Computed values

Sc-Zr-Bi compound ScZr2Bi [Cmcm, #63]
functional: DFT (PBEsol)
calculated electronic band gap: 0.0 eV

Nb4InTe4Se4(001) surface [F-43m, #216], 5.5-Å-thick slab
functional: hybrid DFT (HSE06)
calculated electronic band gap: 0.0 eV